Calculated properties

Crystal	Space group	Functional	Calculated minimum direct energy gap [eV]
BaPb₂Br₅Cl	Cm, no. 8	SCAN+rVV10	3.580